{"compound": "amorphous InGaZnO4", "system": "O atom (bonded to 2 In, 1 Ga and 1 Zn; 2.80 Å from the defect) at interstitial H (charge -1; as a hydroxyl; nearest metals Ga at 2.5 Å, Ga at 2.7 Å, In at 2.7 Å, Zn at 2.7 Å and Ga at 2.8 Å)", "method": "HSE06 on r²SCAN geometries", "remark": "such values missed their lab check; a learned potential made the glass; it may ionize in a larger cell; metals trap two of the electrons, and in HSE06 such forms are almost never as stable as charge +1; includes a lasting rearrangement of the glass", "¹⁷O QCC (C_Q) [MHz]": -2.05}